First-principles data

When a PKA on the Hf sublattice of hafnium oxide (HfO2) (m-phase baddeleyite, axes a < b < c, monoclinic angle 99°, bound to 7 O, 192-atom cell, 0 K, struck atom sent about 3° off [-100], 46° away from pointing at a bonded neighbour, impact parameter 0.9 Å relative to the O atom 3.4 Å in front, one simulation at a recoil energy of 46.9 eV) is calculated with r²SCAN molecular dynamics, the displacement of the primary knock-on atom from its lattice site at 9.21 fs is 0.65 Å, the displacement of the primary knock-on atom from its lattice site at 12.42 fs is 0.86 Å, the displacement of the primary knock-on atom from its lattice site at 19.13 fs is 1.28 Å, the displacement of the primary knock-on atom from its lattice site at 28.17 fs is 1.82 Å, the displacement of the primary knock-on atom from its lattice site at 40.76 fs is 2.44 Å and the displacement of the primary knock-on atom from its lattice site at 61.93 fs is 3.26 Å. We ran r²SCAN molecular dynamics on a PKA on the N sublattice of Si2N2O (sinoite, lattice axes ordered c < b < a, site with 3 bonds to Si, 200-atom cell, 0 K, primary knock-on directed roughly 3° off one of its bonds, towards the atom at its other end, 3° from the nearest bond direction, 167° from the c axis, line passing 0.1 Å from the Si atom 1.7 Å ahead, single MD trajectory, recoil energy 74 eV) and found that its displacement of the primary knock-on atom from its lattice site at 291.66 fs is 2.83 Å and its displacement of the primary knock-on atom from its lattice site at 437.78 fs is 2.84 Å. We ran r²SCAN molecular dynamics on a PKA on the S sublattice of molybdenum sulfide (MoS2) (2H phase, CN = 3 (Mo), 150-atom supercell, T = 0 K, r2SCAN+rVV10 lattice parameters, v₀ ∥ [-1 0.24 0.76 0.03], 38° from a bond axis, miss distance 0.9 Å to the S atom 3.0 Å ahead, single MD trajectory, 18.8 eV PKA) and found that its displacement of the primary knock-on atom from its lattice site at 39.61 fs is 2.64 Å, its displacement of the primary knock-on atom from its lattice site at 58.82 fs is 3.42 Å, its displacement of the primary knock-on atom from its lattice site at 91.04 fs is 3.87 Å, its displacement of the primary knock-on atom from its lattice site at 134.41 fs is 3.69 Å, its displacement of the primary knock-on atom from its lattice site at 200.41 fs is 4.20 Å and its displacement of the primary knock-on atom from its lattice site at 295.38 fs is 5.25 Å. When a PKA on the O sublattice of indium gallium zinc oxide (InGaZnO4) (Ga/Zn-ordered layered cell with b shortest and c longest, coordinated by 1 Ga and 3 In, 182-atom cell, 0 K, kick direction [1 -0.25 -0.31], 65° off the closest bond direction, missing the O atom 4.5 Å downrange by 0.7 Å, one MD trajectory at 13.1 eV recoil energy) is calculated with r²SCAN molecular dynamics (remark: may be off, as a trajectory didn't conserve energy well), the displacement of the primary knock-on atom from its lattice site at 28.23 fs is 2.65 Å, the displacement of the primary knock-on atom from its lattice site at 42.92 fs is 3.17 Å, the displacement of the primary knock-on atom from its lattice site at 63.68 fs is 3.59 Å, the displacement of the primary knock-on atom from its lattice site at 92.76 fs is 3.77 Å, the displacement of the primary knock-on atom from its lattice site at 139.69 fs is 3.74 Å and the displacement of the primary knock-on atom from its lattice site at 207.63 fs is 3.70 Å.